First-principles data

At the PBEsol level, a single Ti adatom on Rh(111) under 1.5% of biaxial compression (remark: not checked against measurements) shows a lowest hopping diffusion barrier of 0.293 eV.
According to r2SCAN+rVV10, a single aluminum adatom on tantalum (110) subjected to 1.5% in-plane biaxial compression (remark: not checked against measurements) has a lowest hopping diffusion barrier of 0.310 eV.
According to rev-vdW-DF2, an isolated Ir atom adsorbed on 1L-MoS2 at +3% biaxial strain (remark: the same calculation in r2SCAN+rVV10 missed its lab check on barriers) has a lowest hopping diffusion barrier of 0.581 eV.
According to HSE06//r2SCAN+rVV10, a single Sn atom adsorbed on bare Si(100) in the p(2×2) asymmetric-dimer reconstruction (remark: the same calculation in r2SCAN+rVV10 missed its lab check on barriers; assumes that the spin changes freely along the path) has a lowest hopping diffusion barrier of 0.342 eV.
At the RPBE level, a single adatom of W on Mo(110) with one quarter of its top-layer sites taken by Cu (remark: not checked against measurements; the added element's arrangement is assumed) shows a lowest hopping diffusion barrier of 1.170 eV and an exchange diffusion barrier with a surface atom of 0.999 eV.
According to rev-vdW-DF2, a single Y adatom on bare θ-TaN(0001), ending in Ta (remark: the same calculation in r2SCAN+rVV10 missed its lab check on barriers) has a lowest hopping diffusion barrier of 0.103 eV.
At the r2SCAN+rVV10 level, a single Ta adatom on Pt(111) under 1.5% of biaxial tension (remark: not checked against measurements; the slab's magnetism may be an artefact) shows a lowest hopping diffusion barrier of 0.364 eV.
According to PBEsol, a single Al atom adsorbed on the pristine β-Si3N4(0001) surface (remark: the same calculation in r2SCAN+rVV10 missed its lab check on barriers; it lies within the top layers, so is no ordinary adatom; the program warned about an electronic state; the surface is metastable, as it has a lower form) has a lowest hopping diffusion barrier of 1.560 eV.
According to HSE06//r2SCAN+rVV10, a Co monomer on bare GaAs(110) (remark: the same calculation in r2SCAN+rVV10 missed its lab check on barriers; the adatom is metastable, as it's lower once it enters or rearranges the surface; it may sink or react before it hops; it lies within the top layers, so is no ordinary adatom) has a lowest hopping diffusion barrier of 0.384 eV.
At the r2SCAN+rVV10 level, an individual Ni adatom on Au(111) at +3% (tensile) in-plane biaxial strain (remark: not checked against measurements; functionals disagree on its spin) shows a lowest hopping diffusion barrier of 0.113 eV and an exchange diffusion barrier with a surface atom of 0.299 eV.
At the r2SCAN+rVV10 level, a single H atom on bare low-quartz SiO2(0001) whose surface is closed by siloxane bridges (remark: this method missed its lab check on barriers) shows a lowest hopping diffusion barrier of 0.010 eV.
At the r2SCAN+rVV10 level, an Y adatom on Cu(100) (remark: this method missed its lab check on barriers) shows a lowest hopping diffusion barrier of 0.273 eV.
According to PBEsol, a single adatom of Co on Al(111) with one quarter of its top-layer sites taken by Ge (remark: not checked against measurements; the adatom is metastable, as it's lower once it enters or rearranges the surface; functionals disagree on its spin; the added element's arrangement is assumed) has a lowest hopping diffusion barrier of 0.326 eV and an exchange diffusion barrier with a surface atom of 0.007 eV.
At the r2SCAN+rVV10 level, a single Sn atom adsorbed on monolayer 1T-PtS2 (remark: this method missed its lab check on barriers; may depend on the cell and k-mesh) shows a lowest hopping diffusion barrier of 0.108 eV.
At the PBEsol level, a single Sn adatom on Ir(100) (remark: the same calculation in r2SCAN+rVV10 missed its lab check on barriers) shows a lowest hopping diffusion barrier of 0.741 eV.
According to RPBE, an individual Pt adatom on Ti(0001) at +3% (tensile) in-plane biaxial strain (remark: not checked against measurements) has a lowest hopping diffusion barrier of 0.233 eV.
At the RPBE level, a H adatom on Ag(110) (remark: the same calculation in r2SCAN+rVV10 missed its lab check on barriers) shows a lowest hopping diffusion barrier of 0.139 eV.
According to r2SCAN+rVV10, a single Fe adatom on one-layer MoSe2 (remark: this method missed its lab check on barriers; assumes that the spin changes freely along the path) has a lowest hopping diffusion barrier of 0.611 eV.
According to r2SCAN+rVV10, an Ag monomer on bare RuAl(110) (remark: this method missed its lab check on barriers; the program warned about an electronic state; the slab's magnetism may be an artefact) has a lowest hopping diffusion barrier of 0.224 eV.
According to r2SCAN+rVV10, a single Ge atom adsorbed on monolayer 1T-SnS2 (remark: this method missed its lab check on barriers; may depend on the cell and k-mesh) has a lowest hopping diffusion barrier of 0.307 eV.
At the r2SCAN+rVV10 level, a N adatom on Re(0001) (remark: this method missed its lab check on barriers) shows a lowest hopping diffusion barrier of 0.581 eV.
According to PBEsol, a single H adatom on Os(0001) (remark: the same calculation in r2SCAN+rVV10 missed its lab check on barriers) has a lowest hopping diffusion barrier of 0.120 eV.
At the rev-vdW-DF2 level, a Hf monomer on bare TaC(100) (remark: the same calculation in r2SCAN+rVV10 missed its lab check on barriers) shows a lowest hopping diffusion barrier of 0.118 eV.
At the r2SCAN+rVV10 level, a single W adatom on monolayer WSe2 under 1.5% of biaxial tension (remark: this method missed its lab check on barriers; the adatom is metastable, as it's lower once it enters or rearranges the surface) shows a lowest hopping diffusion barrier of 0.292 eV.